Simulation summary

Formula & Symmetry & Method & Remark & Magnetic moment [μB per atom] \\
\hline
CoRu2B2 & P4/mbm & r2SCAN & - & 0.0 \\
Mg₃PdCu & Cmcm & r2SCAN+rVV10 & - & 0.0 \\
CaLaAlO₄ & I4mm & LDA & - & 0.0 \\
SrGa₂Ge₂ & P3̄m1 & r2SCAN & - & 0.0 \\
TlAg₇Zn₁₆Ga₈S₃₂ & I4̄2m & r2SCANh & - & 0.0 \\
Mg8Zn7GeSi16As32 & I-4 & r2SCANh & - & 0.0 \\
Mn5Ir & Cmmm & r2SCAN & the magnetic order is undecided & 0.5 \\
NdMg₂Ag & Fm3̄m & r2SCAN & 4f moments left out & 0.0 \\